trigonal lanthanum oxide (01-11) covered by fcc platinum(110) by r2SCAN+rVV10 (remark: this method failed a lab check: work of separation) -> work of separation 1.59 J/m²
zircon-type zirconium silicate (110) covered by C15 NdMg2(100) by r2SCAN+rVV10 (remark: this method failed a lab check: work of separation) -> work of separation 1.24 J/m²
tetragonal tantalum arsenide (103) covered by fluorite-type nickel disilicide (110) by r2SCAN+rVV10 -> work of separation 1.65 J/m², shortest distance across 2.27 Å, contact potential -0.19 eV
cubic antiperovskite Ca3PN(110) covered by trigonal platinum diselenide (0001) by r2SCAN+rVV10 (remark: this method failed a lab check: work of separation) -> work of separation 0.84 J/m²
orthorhombic Pt3Ge2(100) covered by antifluorite diiridium phosphide (111) by r2SCAN+rVV10 -> work of separation 3.37 J/m², shortest distance across 2.58 Å, contact potential -0.07 eV
rhombohedral calcium cyanamide (11-20) covered by cubic SiGe(110) by r2SCAN+rVV10 -> work of separation 1.01 J/m², shortest distance across 1.82 Å, interface dipole 2.34 eV
cubic TiPtGe(100) covered by tetragonal CoPt(001) by r2SCAN+rVV10 (remark: this method failed a lab check: work of separation) -> work of separation 3.35 J/m²
cubic calcium selenide (100) covered by orthorhombic dicalcium silicate (100) by r2SCAN+rVV10 -> work of separation 0.70 J/m², shortest distance across 2.40 Å, interface dipole -1.47 eV
cubic zinc sulfide (100) covered by tetragonal silver aluminum selenide (101) by r2SCAN+rVV10 -> work of separation 0.89 J/m², shortest distance across 2.21 Å, interface dipole -0.84 eV
cubic YMg(111) covered by hexagonal palladium silicide (11-21) by r2SCAN+rVV10 -> work of separation 2.93 J/m², shortest distance across 2.76 Å, contact potential 2.30 eV
Fm-3m Th(100) on I-42m Zr3GeO8(001) by r2SCAN+rVV10 (remark: this method failed a lab check: work of separation) -> work of separation 3.50 J/m²
Mg(0001) on Ta2Si(101) (CuAl2 structure) by r2SCAN+rVV10 -> work of separation 2.38 J/m², work of adhesion (at most twice the metal's surface energy) 1.33 J/m², contact angle 0 degrees, spacing 2.08 Å